Computed values

α-quartz SiO2 [P3221], Ga on Si's site next to S on O's site, in its lowest form at each charge
functional: DD-r²SCAN
remark: depends on the cell's size; not checked against measurements
relaxation volume (charge +1, Fermi level at the valence band top): -8.3 Å³
relaxation volume (charge +1, Fermi level at the conduction band bottom): 12.4 Å³
slope of the formation energy with tensile biaxial strain in the (001) plane (charge +1, Fermi level at the valence band top): -21 meV/%
slope of the formation energy with tensile strain under uniaxial stress along [100] (charge +1, Fermi level at the valence band top, minimum over orientations): -82 meV/%
slope of the formation energy with tensile strain under uniaxial stress along [100] (charge +1, Fermi level at the valence band top, maximum over orientations): 36 meV/%

alpha-Al2O3 [R-3c], Al vacancy complexed with a Hf atom occupying an Al lattice site, in its lowest form at each charge
functional: DD-r²SCAN
remark: not checked against measurements
relaxation volume (charge -2, Fermi level at the valence band top): 13.7 Å³
relaxation volume (charge -2, Fermi level at the conduction band bottom): -2.4 Å³
slope of the formation energy with tensile biaxial strain in the (001) plane (charge -2, Fermi level at the valence band top): -418 meV/%
slope of the formation energy with tensile strain under uniaxial stress along [100] (charge -2, Fermi level at the valence band top, minimum over orientations): -179 meV/%
slope of the formation energy with tensile strain under uniaxial stress along [100] (charge -2, Fermi level at the valence band top, maximum over orientations): -93 meV/%

cubic diamond (C), interstitial As atom, in the lowest form on its migration path
functional: DD-r²SCAN
remark: a rival form or path lies close; the same calculation in r2SCAN missed its lab check
relaxation volume (charge -1, Fermi level at the valence band top): 22.3 Å³
relaxation volume (charge -1, Fermi level at the conduction band bottom): 21.4 Å³

cubic BAs [F-43m], Si on B's site next to Si on B's site, in its lowest form at each charge
functional: DFT-HSE06
remark: the pair may not be bound; not checked against measurements
relaxation volume (charge +1, Fermi level at the valence band top): 26.8 Å³
relaxation volume (charge +1, Fermi level at the conduction band bottom): 25.7 Å³
slope of the formation energy with tensile biaxial strain in the (001) plane (charge +1, Fermi level at the valence band top, minimum over orientations): -388 meV/%
slope of the formation energy with tensile biaxial strain in the (001) plane (charge +1, Fermi level at the valence band top, maximum over orientations): -337 meV/%
slope of the formation energy with tensile strain under uniaxial stress along [110] (charge +1, Fermi level at the valence band top, minimum over orientations): -196 meV/%
slope of the formation energy with tensile strain under uniaxial stress along [110] (charge +1, Fermi level at the valence band top, maximum over orientations): -135 meV/%

wurtzite BeO, Be vacancy complexed with a F atom occupying an O lattice site, in its lowest form at each charge
functional: HSEsol
remark: not checked against measurements
relaxation volume (charge -1, Fermi level at the valence band top): 3.3 Å³
relaxation volume (charge -1, Fermi level at the conduction band bottom): -4.6 Å³
slope of the formation energy with tensile biaxial strain in the (001) plane (charge -1, Fermi level at the valence band top): -143 meV/%
slope of the formation energy with tensile strain under uniaxial stress along [100] (charge -1, Fermi level at the valence band top, minimum over orientations): -57 meV/%
slope of the formation energy with tensile strain under uniaxial stress along [100] (charge -1, Fermi level at the valence band top, maximum over orientations): -51 meV/%

beta-Ga2O3 [C2/m], Al on Ga's site next to Mg on Ga's site, in its lowest form at each charge
functional: DFT-r2SCAN
remark: not checked against measurements
relaxation volume (charge -1, Fermi level at the valence band top): -0.2 Å³
relaxation volume (charge -1, Fermi level at the conduction band bottom): -7.5 Å³
slope of the formation energy with tensile biaxial strain in the (001) plane (charge -1, Fermi level at the valence band top): -3 meV/%
slope of the formation energy with tensile strain under uniaxial stress along [100] (charge -1, Fermi level at the valence band top): -5 meV/%

diamond cubic Si, interstitial Ni atom complexed with an In substitutional, in its lowest form at each charge
functional: DFT-r2SCAN
relaxation volume (charge 0): 16.8 Å³
slope of the formation energy with tensile biaxial strain in the (001) plane (charge 0, minimum over orientations): -153 meV/%
slope of the formation energy with tensile biaxial strain in the (001) plane (charge 0, maximum over orientations): -81 meV/%
slope of the formation energy with tensile strain under uniaxial stress along [110] (charge 0, minimum over orientations): -88 meV/%
slope of the formation energy with tensile strain under uniaxial stress along [110] (charge 0, maximum over orientations): 12 meV/%

monoclinic HfO2 [P21/c], Lu on Hf's site next to Nb on Hf's site, in its lowest form at each charge
functional: DFT-r2SCAN
remark: not checked against measurements
relaxation volume (charge -1, Fermi level at the valence band top): 4.3 Å³
relaxation volume (charge -1, Fermi level at the conduction band bottom): 3.5 Å³